{"formula": "tin on the gallium site near the interface of a-Al2O3 on a-InGaZnO4", "case": "within non-crystalline InGaZnO4, 2.5 Å from interface no. 2", "xc": "HISS", "remark": "one site in one model; shallow levels aren't counted", "stable charge across the gap of amorphous InGaZnO4 [e]": 1}
{"formula": "near-interface Sn_Ga plus F in an a-HfO2/a-InGaZnO4 stack", "case": "within non-crystalline InGaZnO4, 6.2 Å from interface no. 1", "xc": "r2SCAN", "remark": "one site in one model; shallow levels aren't counted", "stable charge across the gap of amorphous InGaZnO4 [e]": 0.00}
{"formula": "an O vacancy with added H and F near the interface of amorphous SiO2 on amorphous InGaZnO4", "case": "0.3 Å into the amorphous SiO2 from interface 1", "xc": "HISS", "remark": "one site in one model; shallow levels aren't counted", "stable charge across the gap of amorphous InGaZnO4 [e]": 2}